r2SCAN meta-GGA predicts that an Al-for-Ga substitution (site 3 of 3) in FeGa [R-3m] (site fraction 1/13) has a D(E) averaged from about 0.4 eV below to about 0.4 eV above EF of 0.453 states/eV per atom, a spin polarisation near the Fermi level of -57.48 %, a net μ_spin per cell of 30.88 μ_B and a maximum atom-resolved spin moment of 2.729 μ_B.
PBEsol+DMFT gives CaCoOS [Cmc21] a maximum long-time d-shell magnetic moment in the paramagnetic phase of 2.782 μ_B and a maximum short-time (τ = 0) d-shell moment of 2.826 μ_B.